DFT results

When ordered Al-for-Ga substitution (1 per 4 Ga sites) in GaAs in F-43m, #216 (P-43m Ga3AlAs4 cell, zero net charge, (111)[11-2] shear deformation with all other strains free to relax) is calculated with r2SCAN, the shortest Ga-As distance (among the unstrained crystal's neighbours, at the highest stress) is 2.44 Å, the longest Ga-As distance (among the unstrained crystal's neighbours, at the highest stress) is 2.56 Å, the shortest Al-As distance (among the unstrained crystal's neighbours, at the highest stress) is 2.44 Å and the longest Al-As distance (among the unstrained crystal's neighbours, at the highest stress) is 2.54 Å.